rVV10 predicts that HfMoSe3Te (P3m1) has a lowest zone-center optical phonon frequency (negative if imaginary) of 18.98 cm⁻¹.
HSE06+D3(BJ) predicts that La2SeF2Cl2 (R-3m) (+1.2% uniaxial strain along [1-100]) has a lowest zone-center optical phonon frequency (negative if imaginary) of 58.78 cm⁻¹.
r2SCAN+D3(BJ) gives K3RbBeAs2 (R3m) a lowest zone-center optical phonon frequency (negative if imaginary) of 40.55 cm⁻¹, an average high-frequency dielectric constant of 4.216 and a static refractive index n(0) averaged over directions of 2.053.
HSE06 gives Rb2NaNbO4 (I-42m) a lowest zone-center optical phonon frequency (negative if imaginary) of 67.42 cm⁻¹.
PBEsol predicts that BeHg2Te3 (Cmc21) has a lowest zone-center optical phonon frequency (negative if imaginary) of 23.62 cm⁻¹.
Stillinger-Weber (force field) predicts that Cd5SeTe4 (R3m) (biaxially strained by -2% in the (0001) plane) has a lowest zone-center optical phonon frequency (negative if imaginary) of 30.92 cm⁻¹.
PBEsol predicts that La2PdZnAs2O2 (P-4m2) (biaxially strained by +1.6% in the (110) plane) has a lowest zone-center optical phonon frequency (negative if imaginary) of 51.78 cm⁻¹.
PBEsol predicts that SrMgPdGe2 (I-4m2) has a lowest zone-center optical phonon frequency (negative if imaginary) of 87.52 cm⁻¹.